C₂H₅ adsorbed on Ru(0001) precovered with 0.6 cymene per nm² (1.59 nm² cell, cymene: p-cymene) was studied in r2SCAN+rVV10//rev-vdW-DF2 (remark: the same calculation in rev-vdW-DF2 missed its lab check on clean surfaces; the clean surface's cell may differ in width), where its weakening of adsorption relative to the clean surface (positive if weaker) equals 0.10 eV.